Calculated properties

Calculations on S_O-Sc_Hf in monoclinic HfO₂ (charge -1, on the O site with 3 Hf at 2.04 to 2.14 Å, atom: S with 1 Sc at 2.35 Å, 4 Hf at 2.37 to 3.15 Å and 8 O at 2.72 to 3.03 Å, part of the defect) with PBEsol ΔSCF on r2SCAN geometries (remark: such values missed their lab check, which had only other elements) yield a core-level S 2p binding-energy shift (relative to S on O's site at charge 0) of -0.40 eV. With ωB97M-V//ωB97X-D3(BJ), we obtain for the gas-phase ligand exchange PtH2(MeCp)(CH3) + AlH3 → PtH3(MeCp) + AlH2(CH3) (remark: not checked against measurements; part of the path wasn't followed, so the barrier may be higher) a transition-state enthalpy at 298 K (relative to the separated reactants, singlet path, step 2 of 2) of -17.9 kJ/mol. With r2SCAN+rVV10, we obtain for an antiparallel bilayer of CdI2-type ZnBr2 on ZrSe2 in AbC AcB stacking (sites lettered from the bottom, anions in capitals, strained to a common lattice) (remark: not checked against measurements) a valence band maximum relative to the vacuum above (at Γ) of -5.818 eV, a share of the valence band maximum on layer 1 from the bottom of 100 %, a share of the valence band maximum on layer 2 from the bottom of 0.00 %, a conduction band minimum relative to the vacuum above (at M) of -5.072 eV, a share of the conduction band minimum on layer 1 from the bottom of 100 % and a share of the conduction band minimum on layer 2 from the bottom of 0.00 %. Calculations on a Ga atom (neighbours O at 1.82, 1.83, 1.85 and 1.87 Å; nearest metal Zn at 3.05 Å) in a-InGaZnO (In:Ga:Zn = 1:3:6) (quenched structure 6, no defects) with r2SCAN meta-GGA (remark: not checked against measurements; a learned potential made the glass) yield an initial-state Ga 1s binding-energy shift (relative to its element's mean in the defect-free film) of -0.30 eV. With HSE06 on r2SCAN+rVV10 geometries, we obtain for rock salt ZnO with Se on 8.33% of the anion sites (unstrained Zn₄₈O₄₄Se₄ supercell) (remark: not checked against measurements) a highest filled level relative to the wurtzite phase's (aligned at the anions) of 0.33 eV and a lowest empty level relative to the wurtzite phase's (aligned at the anions) of 0.09 eV. Calculations on an O atom (bonded to 3 Ga; 3.82 Å from the defect) at interstitial H (charge +1; as a hydroxyl; nearest metals Ga at 2.3 Å, Ga at 2.6 Å, In at 2.6 Å, In at 3.0 Å and Ga at 3.0 Å) in amorphous In-Ga-Zn oxide (In:Ga:Zn = 2:3:1) with r2SCAN meta-GGA (remark: not checked against measurements; a learned potential made the glass; without the cell's charged background, about 0.2 eV higher per unit of positive charge; with the core hole its sign may differ) yield an initial-state O 1s binding-energy shift (relative to its element's mean in the defect-free film) of 0.33 eV and an initial-state O 1s binding-energy shift (relative to the same atom without the defect) of 0.03 eV. With r2SCAN-D4//ωB97X-D3(BJ), we obtain for gaseous Pt(NH2)3Cp (remark: a ground state's spin is unsure) an energy of the triplet relative to the singlet of -13.5 kJ/mol. With r2SCAN meta-GGA, we obtain for oxygen vacancy near the SiO₂/Ge(001) interface (0.4 Å into the Ge from interface 2, Ge coordination 2) (remark: one site in one model; a metastable level in HSE06; the same calculation in HSE06 missed its lab check) a transition level above valence band of Ge (-1/-2) of 0.22 eV. With r2SCAN ΔSCF on r2SCAN+rVV10 geometries, we obtain for a C atom (in a molecule with no bond to the surface; bonded to 2 H, C and Ru) of intact adsorbed RuCpEt(CO)2 on (101) surface of α-cristobalite SiO₂ with a single-silanol density of 4.9 nm⁻² (areal coverage of 0.61 per square nanometer) (remark: its lab check passed, but had no case like this) a core-level C 1s binding energy (from the vacuum level of the adsorbate-free surface, calibrated to one measured line) of 289.67 eV. Calculations on F-43m GaP with [Si_Ga] = 1.5×10²¹ cm⁻³ (6.25% of Ga sites) (neutral dopants in a periodic supercell, undoped r2SCAN lattice parameters, without SOC) with HSE06 on r2SCAN geometries (remark: this method missed its lab check) yield an optical effective mass (undoped host with as many electrons in rigid bands) of 0.411 m_e and a unscreened plasma energy (undoped host with as many electrons in rigid bands) of 2.28 eV. Calculations on the Si-Si bond-breaking attack of HF₂⁻(aq) on the Si(OH)₃-SiF₃ cluster model of silicon (3 added explicit waters, c(etchant) = 1 mol/L, along the associative path) with ωB97M-V/SMD//B3LYP-D4 (remark: this method missed its lab check; the change with temperature is unreliable) yield a Gibbs energy barrier at 80 °C (largest rise from the reactants or any minimum reached first) of 36.0 kJ/mol and a log10 of the Eyring rate per bond in s⁻¹ (80 °C, 1 mol/L of etchant) of 7.5. With r2SCAN meta-GGA, we obtain for monolayer CuSbP₂S₆ with a CuInP₂S₆-type structure (in a form with the mobile ion in the middle plane, moved towards the other metal, on the polar form's lattice) (remark: not checked against measurements) an energy relative to the polar form of 194.36 meV per 10-atom cell. Calculations on H_i in a-In-Mg-O (In:Mg = 5:1) (S4 (145-atom structural model)) with HSE06 (relaxed in HSE06) (remark: a learned potential made the glass; not checked against measurements; the RPA puts such levels lower in energy) yield a transition level below conduction band (+1/-1, between each charge's most stable site, counting only the hydride at -1) of -1.13 eV and a transition level below conduction band (+1/-1, between each charge's most stable site) of -0.74 eV. Calculations on an In atom (neighbours O at 2.04, 2.08, 2.09 and 2.16 Å; nearest metal Zn at 3.06 Å; 2.76 Å from the defect) at interstitial H (charge +1; as a hydroxyl; nearest metals In at 2.6 Å, In at 2.6 Å, In at 2.8 Å, Zn at 2.9 Å and Zn at 3.1 Å) in amorphous In-Zn oxide (In:Zn = 1:1) with HSE06 on r2SCAN geometries (remark: such values missed their lab check, which had only other elements; a learned potential made the glass) yield a quadrupole coupling C_Q of ¹¹⁵In of -277 MHz and a field-gradient asymmetry η of 0.88. With PBE0-D3(BJ)//ωB97X-D3(BJ), we obtain for the product-side complex on the gas-phase ligand-exchange pathway from RhCl(PF₃)₂ + SiH(CH₃)₃ to RhH(PF₃)₂ + SiCl(CH₃)₃ (multiplicity = 1) (remark: not checked against measurements) an enthalpy at 298 K relative to the separated reactants of -109.2 kJ/mol. With r2SCAN meta-GGA, we obtain for a perfect crystal of fluorite NiSi2 (tension normal to (111) at 0 K, lateral lattice fixed, no shear, smallest cell so no slip is possible, tensile stress positive) a normal stress (at 18% strain) of 23.2 GPa, a normal stress (at 21% strain) of 24.4 GPa, a normal stress (at 24% strain) of 25.6 GPa, a normal stress (at 27% strain) of 26.6 GPa, a normal stress (at 30% strain) of 27.5 GPa and a normal stress (at 33% strain) of 28.3 GPa. With a mean-field microkinetic model on r2SCAN+rVV10//rev-vdW-DF2 (worse than guessing on published processes), we obtain for thermal ALD of Pt on Pt(111) using sequential pulses of Pt(acac)2, O₂ and NH₃ (doses: 10 Pa for 2 s then 100 Pa for 10 s then 100 Pa for 10 s, with 5 s purges, acac: acetylacetonate) (remark: this model missed its lab check; the model has no sink for the precursor's carbon, so any that stays limits growth; self-limited growth, with solid C favoured) a net Pt growth per cycle (200 °C) of 1.1 atoms/nm². With HSE06 ΔSCF on r2SCAN geometries, we obtain for a Ga atom (with a share of the trapped electrons; neighbours O at 1.86, 1.86 and 1.88 Å; nearest metal Ga at 2.39 Å; 2.31 Å from the defect) at interstitial H (charge -1; as a hydroxyl; nearest metals Ga at 2.3 Å, Ga at 2.5 Å, Ga at 2.6 Å, Zn at 2.6 Å and In at 2.6 Å) in a-InGaZnO (In:Ga:Zn = 2:1:2) (remark: not checked against measurements; a learned potential made the glass; metals trap two of the electrons, and in HSE06 such forms are almost never as stable as charge +1; includes a lasting rearrangement of the glass; without the cell's charged background, about 0.2 eV higher per unit of positive charge) a core-level Ga 2p binding-energy shift (relative to its element's mean in the defect-free film) of -0.40 eV. Calculations on an ordered monolayer of the phosphonic acid C18H39O3P (R-PO(OH)2 → RPO3H* + ½ H2, R = octadecyl) on clean RuAl(110) surface (molecules packed at 3.19 per nm², 2 to a cell) with rev-vdW-DF2 (remark: this kind of calculation missed its lab check; r2SCAN+rVV10's magnetism here may be an artefact; such changes were mostly too negative) yield a change in work function on coating of -1.54 eV. With r2SCAN meta-GGA, we obtain for an O atom (bonded to 3 In and 1 Zn; 3.02 Å from the defect) at interstitial H (charge -1; as a hydroxyl; nearest metals Zn at 2.6 Å, In at 2.6 Å, Ga at 2.6 Å, Zn at 2.6 Å and Ga at 2.7 Å) in a-InGaZnO (In:Ga:Zn = 5:1:3) (remark: not checked against measurements; a learned potential made the glass; it may ionize in a larger cell; metals trap two of the electrons, and in HSE06 such forms are almost never as stable as charge +1; includes a lasting rearrangement of the glass; without the cell's charged background, about 0.2 eV higher per unit of positive charge; with the core hole its sign may differ) an initial-state O 1s binding-energy shift (relative to its element's mean in the defect-free film) of 0.19 eV and an initial-state O 1s binding-energy shift (relative to the same atom without the defect) of -0.09 eV. Calculations on the fcc Cu Σ13 (431)[1̄11] symmetric tilt grain boundary containing Ta (most open Cu substitutional site, solute coverage 1/0.98 nm⁻²) with r2SCAN meta-GGA (remark: this method missed its lab check) yield a segregation energy from a substitutional site in bulk Cu (negative if bound) of -0.81 eV. Calculations on Pd on Hf's site in Hf (P63/mmc) with r2SCAN meta-GGA yield a magnetic moment of Pd of 0 μB, a relaxation volume of -9.3 Å³ and a shortest Pd-Hf distance of 3.06 Å. With TASK, we obtain for interstitial C near the interface of SiO2 on 4H-SiC(1-100) (0.9 Å into the 4H-SiC from interface 1, bonded to 3 C at charge +2, bonded to 3 C + 1 Si at charge -2) (remark: one site in one model; shallow levels aren't counted; includes a wider rearrangement of the stack; the defect moves or rebonds away from this site) a stable charge with the Fermi level at the VBM of 4H-SiC of 2 e and a stable charge with the Fermi level at the CBM of 4H-SiC of -1 e. With r2SCAN meta-GGA, we obtain for Clᵢ in Ag (Fm3̄m, no. 225) (lowest-energy site, Cl coordinated by 6 Ag, relative to gas-phase Cl₂) (remark: not checked against measurements) a solution energy (without zero-point energy) of 2.04 eV and a solution energy (with zero-point energy) of 2.06 eV. With rev-vdW-DF2, we obtain for the reaction Ni(iPr-amd)2* → Ni(iPr-amd)* + iPr-amd* on Al/Ni-terminated NiAl(110) precovered with 3.0 C2H5 per nm² (1.64 nm² cell, iPr-amd: N,N'-diisopropylacetamidinate) (remark: this method missed its lab check on clean surfaces' barriers; the surface itself rearranges; any barrier to entering the layer is left out; DFT didn't follow the whole path) an energy of the transition state relative to the gas-phase reactant of -0.94 eV. With BEEF-vdW on rescaled rev-vdW-DF2 geometries, we obtain for migration of the S atom from a deeper site toward the Sc-terminated (010) surface of ScSi (axes c < a < b, 1.7 S atoms/nm², from its most stable site 2.15 to 4.3 Å deep to that up to 2.15 Å deep) (remark: not checked against measurements; metastable, as a structure with a displaced host atom lies over 1 eV lower; a whole plane shifted sideways, so it may depend on the slab's size; a lower route may have been missed; the saddle leads to a state with a displaced host atom; not the effective barrier, as the route passes a lower minimum that would trap the atom) an energy of the saddle point relative to the starting site (without zero-point energy) of 1.21 eV. Calculations on the reaction Me-amd* → CH3CNCH3* + CH3N* on Al/Cu-terminated θ-CuAl2(101) (Me-amd: N,N'-dimethylacetamidinate) with rev-vdW-DF2 (remark: not checked against measurements) yield a reaction energy (each species adsorbed separately) of -0.11 eV. With r2SCAN-D4//ωB97X-D3(BJ), we obtain for the product-side complex on the gas-phase ligand-exchange pathway from TaF₅ + GeH₄ to TaHF₄ + GeH₃F (multiplicity = 1) (remark: not checked against measurements) an enthalpy at 298 K relative to the separated reactants of 77.3 kJ/mol. Calculations on InN (P6₃mc, no. 186) (wurtzite phase, under uniaxial tensile stress in the [101̄0] direction) with r2SCAN meta-GGA yield a stiffness of the softest long-wavelength acoustic wave (at 16.2% tensile strain) of 13.3 GPa. With r2SCAN with a full core hole, we obtain for an O atom (neighbours Ga at 1.91 Å (which has 5 O), In at 2.12 Å (6 O), In at 2.13 Å (5 O); 2.78 Å from the defect) at an O vacancy (charge 0; the missing O was bonded to 1 In and 2 Ga; nearest metals In at 1.5 Å, Ga at 1.8 Å, Ga at 2.5 Å, Ga at 3.4 Å and Ga at 3.7 Å) in amorphous In-Ga oxide (In:Ga = 1:5) (1 eV broadening, energy scale calibrated to ZnO's measured peak) (remark: not checked against measurements; a learned potential made the glass) a peak cross-section of the O K-edge absorption (1st of 4 peaks) of 1.15 Mb, a peak cross-section of the O K-edge absorption (2nd of 4 peaks) of 0.81 Mb, a peak cross-section of the O K-edge absorption (3rd of 4 peaks) of 0.66 Mb and a peak cross-section of the O K-edge absorption (4th of 4 peaks) of 0.55 Mb. With r2SCAN meta-GGA, we obtain for an O atom (of a hydroxyl; neighbours Ga at 1.95 Å (which has 5 O), In at 2.16 Å (5 O); H at 0.975 Å; 0.98 Å from the defect) at interstitial H (charge +1; as a hydroxyl; nearest metals Ga at 2.4 Å, Ga at 2.4 Å, In at 2.8 Å, In at 2.9 Å and Ga at 3.0 Å) in amorphous In-Ga oxide (In:Ga = 1:1) (remark: such values missed their lab check; a learned potential made the glass; includes a lasting rearrangement of the glass) a quadrupole coupling C_Q of ¹⁷O of -4.92 MHz and a field-gradient asymmetry η of 0.85. With HSE06 on r2SCAN geometries, we obtain for an H atom (neighbours In at 1.87 Å (which has 5 O), In at 1.94 Å (5 O), In at 2.33 Å (5 O); nearest O at 2.37 and 2.40 Å) at interstitial H (charge -1; as H on metal; nearest metals In at 1.9 Å, In at 1.9 Å, In at 2.3 Å, In at 3.0 Å and Zn at 3.6 Å) in indium zinc oxide (amorphous, 5 In per 1 Zn) (remark: such values missed their lab check, which had only other elements; a learned potential made the glass; usually not the lowest form at this charge) a quadrupole coupling C_Q of ²H of -0.040 MHz and a field-gradient asymmetry η of 0.75.